DFT results

formula, symmetry, system, theory, surface energy [J/m2]
tetragonal Nb4Ta4Ag7RbO24, I4mm, (100)-oriented surface, r²SCAN, 1.38
CuAu-I AlGaAs2, -, (001)-oriented surface, r2SCAN+rVV10, 1.09
monoclinic Cd5HgO6, C2/m, (10-1)-oriented surface, r²SCAN, 0.65
tetragonal Fe2LuSi2, I4/mmm, (105)-oriented surface, r²SCAN, 1.95
orthorhombic Ru2Mo, Cmcm, (001)-oriented surface, r²SCAN, 2.45
orthorhombic AlGa2N3, Imm2, (100)-oriented surface, GGA-PBEsol, 2.11
hexagonal Al3Ti2Zr3, P63/mcm, (21-31)-oriented surface, r²SCAN, 1.94
orthorhombic AlZnSbTe, Pmn21, (010)-oriented surface, r2SCAN+rVV10, 0.40